Simulation summary

Crystal  Case  Theory  Remark  Fermi level, counted upwards from the conduction band minimum, at which the ion takes two electrons and parts into a neutral O vacancy and a distant ion (charge +1) [eV]
F on O's site in amorphous In-Ga oxide (In:Ga = 1:2)  at an O site originally bonded to Ga at 1.86 Å, Ga at 1.87 Å, Ga at 2.06 Å  HSE  a learned potential made the glass; not checked against measurements; one site in one model  0.76